Crystal, Space group, Case, Functional, Result, experiment
Ta12Au6N5, C2/m, spin-restricted, r2SCAN, formation enthalpy -0.66 eV/atom, -
Ba4Sb2Te, I-42d, (100) surface, r2SCAN+rVV10, surface formation energy 0.61 J m⁻², -
δ-SrSiO3, -, -, r2SCAN, formation enthalpy -3.23 eV/atom, SrSiO3 (C2/c): formation enthalpy = -1633.9 kJ/mol (298 K)
Ni4Pd2In2N, P4/mmm, "(112) surface, no spin", r2SCAN, surface formation energy 1.37 J m⁻², -
Sb3AsS6, Pmc2_1, -, r2SCAN+rVV10, formation enthalpy -0.26 eV/atom, -
Ba2HfZrN4, I-4, -, r2SCAN, formation enthalpy -1.48 eV/atom, -
Ag2CdSiSe2S2, C2, -, HSE06, calculated band gap Eg 1.70 eV, -
KGa2RuO6, Cmcm, -, r2SCAN+rVV10, formation enthalpy -1.72 eV/atom, -
Ni6IrZn3Al2, P1, -, r2SCAN, incompressibility 190 GPa, -
LiBS2, I-42d, -, r2SCAN, splitting between the lowest and next conduction bands at the conduction band minimum 2.55 eV; minimum splitting between the top two valence bands near the VBM 0.65 eV; hole effective mass in the lightest direction 0.43 m_0; effective hole mass mh* along the direction of largest mass 0.64 m_0; energy separation between the VBM and the opposite-spin valence band edge 0.00 eV; splitting between the top two valence bands at the VBM 0.72 eV, -
BiAuO2, Immm, -, r2SCANh, magnetization M 0.00 μB/atom, -
(1 1 1) TaW2Mo2 surface, P4/nmm, -, r2SCAN, surface formation energy 3.41 J m⁻², -
(3 3 1) HfTaOs2 surface, Fm-3m, -, r2SCAN+rVV10, work function Φ 4.09 eV, -
MgIn10Se10S6, R3m, -, r2SCAN+rVV10, magnetization M 0.00 μB/atom, -
NaHf3Zr6Al6C12Bi2, R-3m, -, r2SCAN, density 7.28 g/cm3; energy relative to competing phases 28 meV/atom; cohesive energy Ec 6.43 eV/atom; total DOS at the Fermi energy 0.18 per eV per atom, -
Mg3Ga8As10, P3m1, -, r2SCAN, energy relative to competing phases 50 meV/atom, -
InSnF7, P2_1, Zr substitutional on In, "r2SCAN+rVV10, against HSE06's band edges", donor CTL below the CB minimum 0.45 eV; ionisation energy of the defect's deepest level with respect to the closer band edge 0.45 eV, -
Cs3RbPtTe, Pmn2_1, -, r2SCAN+rVV10, shear modulus G 6 GPa; modulus of elasticity 16 GPa, -
CaSc2Zr6C4O8, P-3m1, -, r2SCAN, magnetization M 0.00 μB/atom, -
CeNdAl2O6, R32, -, r2SCAN+U, density 6.75 g/cm3; energy relative to competing phases 2 meV/atom, -
LiBa3SbO6, R-3c, (11-20) surface, r2SCAN, surface formation energy 0.89 J m⁻², -
Pd5SnP, P4/mmm, -, r2SCAN, density 10.37 g/cm3; energy relative to competing phases -34 meV/atom; cohesive energy Ec 4.43 eV/atom; total DOS at the Fermi energy 0.44 per eV per atom, -
BeAl2GeN4, Pc, -, r2SCAN, density 4.04 g/cm3; energy relative to competing phases 18 meV/atom; cohesive energy Ec 5.42 eV/atom, -
Sc7Ga(AsO4)8, P-4m2, -, r2SCAN, volume per atom 11.4 Å³/atom, -